[HSEsol] ZnVO₃ in No. 62: net magnetic moment μ = 0.20 Bohr magnetons per atom